DFT results

1. Pd<sub>3</sub>CuAgSb [Pm, No. 6]: PET-OMAD-S (machine-learned potential) energy of mixing from Pd3Ag2Sb and Pd3Cu2Sb in the Cmmm structure 12.48 meV/atom
2. Pd6Cu3AgSb2 [Cm]: r2SCAN (remark: doubtful: it includes the strain energy of another functional's geometry) energy of mixing from Pd3Ag2Sb and Pd3Cu2Sb in the Cmmm structure 12.36 meV/atom